First-principles data

Within SevenNet-l3i5 (machine-learned potential), a Zr substitutional on La in Ba3Mg4La (space group P4/mmm) (1 out of 4) is found to have a substitution energy of 0.56 eV.
Within hybrid DFT (HSE06), a Ni substitutional on Zn in SrZnGa (space group P63/mmc) (1 out of 8) is found to have a substitution energy of 0.52 eV.
Within DFT (r2SCAN), an O substitutional on C (site 4 of 5) in W2Mo2CrC5 (space group Amm2) (1 out of 25) is found to have a substitution energy of -2.19 eV.
Within PET-OMAD-S+D3(BJ) (machine-learned potential), an As substitutional on Se (next to 1 Bi and 2 Sb) in Bi3Sb3Se2Te7 (space group Cm) (1 out of 6) is found to have a substitution energy of 0.69 eV.
A Cd substitutional on Mg (3-fold site) in Ca3Mg7Zn4 (space group C2/m) (1 out of 21) was studied in DFT (r2SCAN), where its substitution energy equals -0.27 eV.
A Sb substitutional on S in Cu2Al2STe3 (space group C2) (1 out of 4) was studied in AM05 (remark: doubtful: it includes the strain energy of another functional's geometry), where its substitution energy equals 1.96 eV.
A Cr substitutional on Ru in PdRuF6 (space group R-3) (1 out of 4) was studied in r2SCAN+rVV10 (remark: doubtful: the run may have ended in a false, metastable or unconverged electronic or spin state), where its substitution energy equals -4.54 eV.
Within MS-PBEl, a Si substitutional on Ge in Mg3PtAl3Ge2 (space group P-62m) (1 out of 6) (remark: doubtful: it includes the strain energy of another functional's geometry) is found to have a substitution energy of 0.29 eV.